Formula & Symmetry & Case & Theory & Remark & Result \\
\hline
one indium atom on an unsupported 1T-phase PtS$_2$ monolayer with one sulfur vacancy on the upper side & - & binding site reached from above the sheet & r2SCAN+rVV10 & - & Bader charge of In 0.61 e; Hirshfeld magnetic moment of In 0.02 μ_B; net spin magnetization 1 μ_B; shortest In-Pt distance 3.02 Å \\
Ge(100)-(2×1), with one H on each dimer atom & - & cell's unreacted Ge-H bonds (3, held in place) around the step Ge-H* + Hf(NEtMe)4 → Ge-Hf(NEtMe)3* + HNEtMe, 1.3 nm² cell & PBEsol Born charges & not checked against measurements; the product may have lower forms; rough, from few k-points & combined infrared band strength of their stretches following the step, for polarisation normal to the surface 51 km/mol \\
the reaction AlH2(N(CH3)3)* → AlH(N(CH3)3)* + H* on Al/Ni-terminated NiAl(110) & - & - & RPBE//rev-vdW-DF2 & this method puts whole depositions too far uphill & reaction energy relative to isolated adsorbed species, without coadsorbate interactions -0.03 eV \\
the gas-phase silylation Pt(CH3)3Cp + SiH4 → Pt(SiH3)(CH3)3 + CpH & - & - & transition-state theory with Eckart tunneling on PBE0-D3(BJ)//ωB97X-D3(BJ) & not checked against measurements & log10 of the high-pressure-limit rate constant (cm³ molecule⁻¹ s⁻¹) at 100 °C -30.5; log10 of the high-pressure-limit rate constant (cm³ molecule⁻¹ s⁻¹) at 200 °C -27.1; log10 of the high-pressure-limit rate constant (cm³ molecule⁻¹ s⁻¹) at 300 °C -24.9; log10 of the high-pressure-limit rate constant (cm³ molecule⁻¹ s⁻¹) at 400 °C -23.2 \\
one additional F atom incorporated in an amorphous WN matrix & - & averaged over structural models, excluding tunneling & PBEsol + harmonic transition-state theory on rescaled r2SCAN geometries and vibrations & not checked against measurements; a cell of the glass isn't fully settled; for H in metallic glasses such barriers are mostly above the measured ones; a learned potential made the glass; may be off by several orders of magnitude & log10 diff. coeff. (m²/s) at 25 °C -52.7; log10 diff. coeff. (m²/s) at 100 °C -43.4; log10 diff. coeff. (m²/s) at 400 °C -27.1 \\
β-Si3N4(0001) with 6.0 OH and 6.0 NH per nm², carrying the product of Ru(dmbd)(CO)3 → Ru(dmbd)(CO)2* + CO & - & reaction Ru(dmbd)(CO)2* + H2 → Ru(dmbd)(CO)(H2)* + CO, supercell area of 1.50 nm² & rev-vdW-DF2//r2SCAN+rVV10 & not checked against measurements; the reference surface relaxed to a lower form; the slab has a lower form & apparent barrier (transition state vs. separated reactants) 1.59 eV; max ΔE‡ from a minimum on the path 1.73 eV; ΔE$_r$ for forming the adsorbed products from the non-interacting reactants 1.38 eV; reaction energy between isolated reactants and isolated products 1.40 eV; desorption energy E$_{des}$ of the gas-phase product 0.02 eV \\
HfNBr2 adsorbed on Hf/N-terminated HfN(100) & - & - & rev-vdW-DF2 & this method missed its lab check; the program warned about an electronic state & reaction energy to form it from solid hafnium and gaseous HBr, NH$_3$ and H$_2$ -5.53 eV \\
InP (F-43m) with S replacing 3.7% of the P atoms (7.3×10²⁰ cm⁻³) & - & without spin-orbit coupling, r2SCAN+rVV10 cell size and shape kept as before doping, periodically spaced neutral dopants & TASK on r2SCAN geometries & the same calculation in HSE06 missed its lab check & Burstein–Moss shift of the undoped host at the same electron concentration in the rigid-band approximation 0.842 eV; electron effective mass from the plasma frequency (undoped host, rigid bands, same n) 0.289 m0; bare plasma energy for the same number of electrons in the rigid bands of the undoped host 1.86 eV \\
W$_2$NiP$_3$ & C2/m & r2SCAN-optimized geometry with lattice parameters b < c < a & r2SCAN + Boltzmann transport with a constant mean free path & this method missed its lab check; the bands' parts of the mean Hall coefficient nearly cancel, so unequal scattering could change even its sign & Hall carrier density at 295 K from the absolute value of the average Hall coefficient 4.86 ×10²² cm⁻³; carrier Hall mobility normalised to a mean free path of 1 nm at 295 K 0.584 cm²/(V s) \\
RP-structured Sr$_3$Ti$_2$O$_7$ & - & (001) film clamped to the lattice of LaNiO3, space group Ccce, the ideal Ruddlesden-Popper cell's axes a ≤ b, single domain at 0 K and fixed strain & r2SCAN+rVV10 with PBEsol's Born charges and ε∞ & this method missed its lab check & avg. static dielectric constant κ 52.1; out-of-plane ε(0) 35.1; total (electronic + ionic) dielectric constant along a 60.6; static ε$_r$ along b 60.6; static ε$_r$ along c 35.1 \\
ZrO$_2$(-111) (monoclinic, fluorinated, F coverage 18.0 nm⁻²) & - & surface O atom (bonded to 3 Zr; 1.9 Å below the surface's top heavy atom; one of 3 alike) & HSE06 ΔSCF on r2SCAN+rVV10 geometries & its lab check passed, but had no case like this; the surface is metastable, as it has a lower form & vacuum-referenced O 1s core-level binding energy calibrated against one experimental peak 538.18 eV; oxygen 1s core-electron binding energy shift (ΔCEBE) from the same level in the substrate 0.54 eV \\
an extra Ru atom in amorphous Ti47N33O20 & - & relaxed from the largest voids, mean over sites & r2SCAN meta-GGA & not checked against measurements; a learned potential made the glass & solution energy relative to bulk Ru 1.60 eV \\